First-principles data

1. Ba4CuPdSi6 (No. 42): DFT-PBEsol E_f -0.55 eV per atom
2. ordered Sn0.375Si0.625C (No. 156), at 1 gigapascals: DFT (LDA) density of electronic states g(E) within roughly 0.4 eV on either side of the Fermi level 0.185 states/eV per atom
3. CsIn3 (No. 119), under uniaxial strain of -0.5% in the [001] direction: DFT-PBEsol energy relative to the unstrained structure 0.249 meV per atom, uniaxial normal stress (compression negative) -0.271 GPa
4. Ti5CoSi2 (No. 115): DFT-r2SCAN C33 329.8 GPa, C44 36.25 GPa, Hill-averaged Poisson ratio 0.334, polycrystalline longitudinal sound velocity 6.601 km s⁻¹, isotropic aggregate VS 3.299 km s⁻¹, θD from the mean sound velocity 453.9 K